Calculated properties

[DFT-LDA] SiSn (P63mc): heat of formation = 0.15 eV atom⁻¹
[DFT (PBEsol)] elpasolite Cs2NaLaCl6: bulk modulus B = 20 GPa